Calculated properties

At the mBEEF level, Rb2NaRhCl6 (P-3m1, No. 164) shows a calculated minimum vertical band gap of 2.564 eV.
According to r2SCAN+SOC, Zr-site Nb in Zr2N2Te (P-3m1, No. 164) (sublattice concentration 1/12) has a density of states N(E) averaged over approximately E_F ± 0.4 eV of 0.146 states/eV per atom.
According to HSE06, Ag substituting for Ti in L12 TiIr3 (Pm-3m) (1 in 8) has a density of states N(E) averaged over approximately E_F ± 0.4 eV of 0.622 states/eV per atom.
According to PBEsol, Ca2TeCl2 (P-3m1, No. 164) has an E_form of -2.12 eV atom⁻¹.